tetragonal Co₃Ti₅ (P4/mmm), substitutional palladium on the cobalt site (13-fold site), substituted fraction x = 1/12 / SOGGA / spin polarisation near the Fermi level: 4.66 %
tetragonal Ga₄Eu (I4/mmm), neutral gallium interstitial, simulation box of 25 atoms / DFT-r2SCAN / spin polarisation near the Fermi level: 58.44 % / net spin moment of the cell: 34.86 μB / largest spin moment on one atom: 6.898 μB
Mo3VS6Se2 (Cm), neutral V interstitial, 24-atom cell / r2SCAN+D3(BJ) / spin polarisation near the Fermi level: 13.67 % / net spin moment of the cell: 2.795 μB / largest spin moment on one atom: 2.160 μB
LaNiO3 (R-3c), H substituting for O, 1 in 24 / DFT-HSE06 / spin polarisation near the Fermi level: 100 %
orthorhombic MoTa₂ZrS₈ (Pmm2), neutral molybdenum antisite on the tantalum site (site 2 of 2), simulation box of 24 atoms / r2SCAN+rVV10 / spin polarisation near the Fermi level: 22.12 % / largest spin moment on one atom: 0.348 μB
trigonal Al₃Co₄Ti₂ (P3̄m1) / DFT-PBEsol (remark: doubtful: the average over energy may be far from the value at the Fermi level itself, and can even change the other way) / spin polarisation near the Fermi level: 14.10 %
cubic PtRh₇ (Fm3̄m), substitutional cobalt on the platinum site, substituted fraction x = 1/4 / DFT-HSE06 (remark: doubtful: the run may have ended in a false, metastable or unconverged electronic or spin state) / spin polarisation near the Fermi level: 2.42 % / net spin moment of the cell: 1.461 μB
tetragonal ZnCo₂Zr₃ (P4/mmm), neutral cobalt antisite on the zirconium site (next to 8 Co and 6 Zr), simulation box of 24 atoms / DFT-HSE06 / spin polarisation near the Fermi level: 39.40 % / largest spin moment on one atom: 2.393 μB
TmNi4In (F-43m), neutral In vacancy, 24-atom cell / DFT-PBEsol / spin polarisation near the Fermi level: -57.54 % / largest spin moment on one atom: 1.487 μB
CoIr₃, thin (100)-oriented layer, around 8 angstroms thick, outermost cobalt swapped out for nickel / DFT-PBEsol / spin polarisation near the Fermi level: -5.35 % / largest spin moment on one atom: 1.138 μB
CuSrO₂, thin (100)-oriented layer, around 9 angstroms thick, outermost copper swapped out for cobalt / DFT-r2SCAN (remark: doubtful) / spin polarisation near the Fermi level: 7.48 %
Al₃Ni₂Mn, thin (110)-oriented layer, around 8 angstroms thick, outermost aluminum swapped out for zinc / DFT-r2SCAN (remark: doubtful) / spin polarisation near the Fermi level: -34.01 %
rhombohedral IrCoF₆ (R3̄), substitutional antimony on the cobalt site, substituted fraction x = 1/4 / DFT-r2SCAN / spin polarisation near the Fermi level: -77.29 % / net spin moment of the cell: 12 μB / largest spin moment on one atom: 2.815 μB
tetragonal Au₃TiMg₂ (P4/mmm), (1 1 0) surface plane, 8.9 Å slab / DFT-r2SCAN (remark: doubtful) / spin polarisation near the Fermi level: 13.11 %
hexagonal Cu₅Ni₃Pt₂ (P6̄m2), substitutional gold on the nickel site (site 2 of 2), dopant: Au, 16.7% / HISS (remark: doubtful) / spin polarisation near the Fermi level: -3.86 % / net spin moment of the cell: 5.278 μB
Heusler FeCo₂Si, substitutional lithium on the iron site, substituted fraction x = 1/8 / DFT-r2SCAN (remark: doubtful) / spin polarisation near the Fermi level: 70.39 %